1. Y4Te5Se3 (Fmm2): r²SCAN mean distance from Se to its 5 nearest neighbours 3.086 Å
2. Ba₂La₂O₂Se₃ (C2/m, monoclinic): r²SCAN mean distance from Se to its 5 nearest neighbours 3.253 Å